DFT results

At the r²SCAN level, CuHg2GaS4 [I-4, tetragonal] shows a mean on site force constant (Cu) of 62 N/m, a mean on site force constant (Hg) of 65 N/m, a mean on site force constant (Ga) of 167 N/m and a mean on site force constant (S) of 135 N/m. At the r²SCAN level, 211 MAX phase Ta2AlC shows a mean on site force constant (Ta) of 306 N/m, a mean on site force constant (Al) of 119 N/m and a mean on site force constant (C) of 300 N/m. At the r²SCAN level, SrRhTeO6 [P-31c, trigonal] shows a mean on site force constant (Sr) of 95 N/m, a mean on site force constant (Rh) of 586 N/m, a mean on site force constant (Te) of 657 N/m and a mean on site force constant (O) of 226 N/m. At the r2SCAN+U+rVV10 level, RbVBr3 [P6_3cm, hexagonal] shows a mean on site force constant (Rb) of 15 N/m, a mean on site force constant (V) of 134 N/m and a mean on site force constant (Br) of 65 N/m. According to r²SCAN, LuRhO3 [Pnma] has a mean on site force constant (Lu) of 216 N/m, a mean on site force constant (Rh) of 479 N/m and a mean on site force constant (O) of 218 N/m. According to r²SCAN, SrMnOSe [P2_1/m, monoclinic] has a mean on site force constant (Sr) of 107 N/m, a mean on site force constant (Mn) of 147 N/m, a mean on site force constant (O) of 159 N/m and a mean on site force constant (Se) of 89 N/m. According to r²SCAN, Sr4MgFe2O6S2 [P-4m2, tetragonal] has a mean on site force constant (Sr) of 114 N/m, a mean on site force constant (Mg) of 105 N/m, a mean on site force constant (Fe) of 276 N/m, a mean on site force constant (O) of 152 N/m and a mean on site force constant (S) of 91 N/m. According to r²SCAN, ZnBeGe2N4 [I-4] has a mean on site force constant (Zn) of 204 N/m, a mean on site force constant (Be) of 174 N/m, a mean on site force constant (Ge) of 454 N/m and a mean on site force constant (N) of 330 N/m. At the r²SCAN level, ordered Ba0.25Ca0.75F2 [Pm-3m, cubic] shows a mean on site force constant (Ba) of 177 N/m, a mean on site force constant (Ca) of 112 N/m and a mean on site force constant (F) of 78 N/m. At the r²SCAN level, Ca3Ta2O8 [C2/c, monoclinic] shows a mean on site force constant (Ca) of 146 N/m, a mean on site force constant (Ta) of 555 N/m and a mean on site force constant (O) of 217 N/m. According to r²SCAN, BaZn2O3 [Immm, orthorhombic] has a mean on site force constant (Ba) of 101 N/m, a mean on site force constant (Zn) of 152 N/m and a mean on site force constant (O) of 133 N/m. At the r²SCAN level, MnP-type RhSb shows a mean on site force constant (Rh) of 127 N/m and a mean on site force constant (Sb) of 166 N/m. At the r²SCAN level, MgAl2Si2 [P-3m1, trigonal] shows a mean on site force constant (Mg) of 39 N/m, a mean on site force constant (Al) of 125 N/m and a mean on site force constant (Si) of 141 N/m. According to r²SCAN, hexagonal MnPtGa [P63/mmc] has a mean on site force constant (Mn) of 95 N/m, a mean on site force constant (Pt) of 139 N/m and a mean on site force constant (Ga) of 135 N/m. At the r²SCAN level, TiTa2C3 [Immm, orthorhombic] shows a mean on site force constant (Ti) of 205 N/m, a mean on site force constant (Ta) of 269 N/m and a mean on site force constant (C) of 262 N/m. According to r2SCAN+rVV10, PtP2O6F2 [P-3] has a mean on site force constant (Pt) of 756 N/m, a mean on site force constant (P) of 1007 N/m, a mean on site force constant (O) of 388 N/m and a mean on site force constant (F) of 257 N/m.